Calculated properties

Crystal	System	Functional	Remark	Quadrupole coupling C_Q of ¹¹⁵In [MHz]
a-InGaZnO<sub>4</sub> (cooling rate 270 K/ps)	In atom (bonded to 5 O at 2.02 to 2.23 Å), pristine, quenched model 6	HSE06 on r2SCAN geometries	such values missed their lab check, which had only other elements; a learned potential made the glass	-301